Computed values

r²SCAN molecular dynamics run on reconstructed m-HfO2(001) (initially bare) with 2.8 per nm² of O→2 Cl substitutions, recoil ejection of HfCl2 from the surface, kick along the outward normal to the group HfCl2 as a whole with ligands that it shared with its neighbours, which has 3 Hf-O and 2 Cl-Hf bonds to the surface and whose Hf lies 2.27 Å below the highest atom, 1.06 nm² cell at 0 K, one trajectory after a recoil of 11.56 eV, the departing fragment being the kicked atoms with any ligands that hung on them, less any that have broken away (remark: may be off, as the trajectory didn't conserve energy well) finished: total on-site magnetic moment of the departing fragment's atoms at 245.04 fs = 0.00 μ_B, total on-site magnetic moment of the departing fragment's atoms at 317.03 fs = 0.00 μ_B